{"formula": "Ti2CoPd2Si4", "sg": "P-3m1", "case": "+1.6% uniaxial strain along [11-20], other dimensions held", "xc": "v2-sregTM", "average DOS within approximately ±0.2 eV of the Fermi level [states/eV per atom]": 0.607}